Calculated properties

formula  symmetry  system  theory  calculated band gap [eV]
cubic MgScIr<sub>4</sub>  No. 216  +0.5% [111] uniaxial strain  DFT-HSE06  0.0